r²SCAN+rVV10 gives NbSbTe [C2/m] a magnetic moment of 0.00 μB/atom.